DFT results

[r²SCAN] a-InGaZnO₄, O atom (bonded to 1 In and 2 Ga; 2.69 Å from the defect) at an O vacancy holding two H (charge +2; as one H on metal and a hydroxyl; the missing O was bonded to 3 In and 1 Zn; nearest metals Zn at 1.7 Å, In at 2.2 Å, In at 2.3 Å, In at 2.5 Å and Zn at 3.0 Å) (remark: such values missed their lab check; a learned potential made the glass): C_Q(¹⁷O) = -4.91 MHz, EFG asymmetry parameter η = 0.61